At the r²SCAN level, intermetallic Ir$_4$Ag$_3$ [Fmmm, #69] shows a unit-cell edge length a of 3.892 angstrom, a lattice parameter b of 3.896 angstrom, a lattice parameter c of 28.69 angstrom, a ρ of 16.68 g/cm³, a mean nearest-neighbour distance of 2.670 angstrom and an average distance from Ag to its 12 nearest neighbors of 2.866 angstrom.
At the MACE-MPA-0 (machine-learned potential) level, vanadium on the chromium site in CrWN$_2$ (chromium tungsten nitride) [Cm, #8] (on 1 of 8 sublattice sites) shows a substitutional energy of -1.2 eV.
At the GGA-PBEsol level, O substituting for N (next to 1 B) in La2YNi2B2N3 [I4/mmm] (1 in 15) shows a substitutional energy of -2.3 eV.
At the LDA level, vanadium on the gallium site in rock-salt GaN [Fm$\bar{3}$m, #225] (on 1 of 16 sublattice sites) shows a net spin magnetization integrated over the cell of 1.927 μB and a largest atomic spin magnetic moment of 1.617 μB.
At the GGA-PBEsol level, a (001) film of Hf4VC5 (about 11 Å thick ({100} on the underlying cubic axes), with Ge for the outermost C) shows a work function φ of 4.3 eV.
At the r²SCAN level, La3Ni4Ga2 [C2/m] shows a unit-cell edge length a of 10.29 angstrom, a lattice parameter b of 4.229 angstrom and a lattice parameter c of 8.176 angstrom.
At the MS0 level, gallium on the tungsten site in tetragonal WO$_3$ [P4/nmm, #129] (on 1 of 8 sublattice sites) shows a substitutional energy of 7.6 eV.
According to MEAM (force field), the (100) surface of TiCo [Pnma] (10.4 Å film) has a γ$_{surf}$ of 2.7 J m⁻².
According to r²SCAN, intermetallic Ti$_2$Pt$_3$Zn [C2/m, #12] has a unit-cell edge length a of 8.564 angstrom, a lattice parameter b of 3.955 angstrom, a lattice parameter c of 10.99 angstrom, a ρ of 13.84 g/cm³, a mean nearest-neighbour distance of 2.723 angstrom and a lattice parameter β (conventional cell) of 105.8 °.
At the LDA level, sulfur on the arsenic site in InAl$_2$P$_2$As [P6$_3$mc, #186] (on 1 of 8 sublattice sites) (remark: doubtful: it includes the strain energy of another functional's geometry) shows a substitutional energy of -0.5 eV.
According to HSE, ScCoTiSi$_2$ (scandium cobalt titanium silicide) [C2/m, #12] (remark: doubtful: it includes the strain energy of another functional's geometry) has a formation enthalpy of -0.7 eV atom⁻¹.
According to GGA-PBEsol, the (100) surface of Ca2BiF [P4/nmm] (11.6 Å film) has an ionization potential (IP) of 3.0 eV.